Ca4Ga3 (P4/mmm), element: Li | the filling of voids (a learned potential's choice of filling) | number of Li atoms inserted per formula unit: 1